{"formula": "orthorhombic CaRhSn2 (001)", "sg": "Cmcm, no. 63", "case": "3.7 Å film", "xc": "MACE-MPA-0 (machine-learned potential)", "surface energy [J/m²]": 0.8}